At the optB88-vdW level, TeO3 in R-3c (-4.5% biaxial strain in the (11-20) plane, other dimensions held) shows a strain energy per atom of 47.60 meV/atom and an average in-plane stress (tensile positive) of -15.26 GPa.

According to vdW-DF2, the barium magnesium phosphide BaMg5P4 in P-3m1 (under uniaxial strain of +2.25% in the [1-100] direction, other dimensions fixed) has a strain energy per atom of 2.957 meV/atom and a uniaxial stress (tension positive) of 1.821 GPa.

At the DFT (r2SCAN) level, the yttrium scandium aluminum nitride YSc2AlN4 in Cmmm (+2.4% biaxial strain parallel to (010)) shows a strain energy per atom of 12.52 meV/atom and an average in-plane stress (tensile positive) of 7.010 GPa.

According to r2SCAN+D3(BJ), the silver zirconium chloride Ag2ZrCl6 in R-3 (+1% biaxial strain parallel to (0001)) has a strain energy per atom of 0.563 meV/atom and an average in-plane stress (tensile positive) of 0.367 GPa.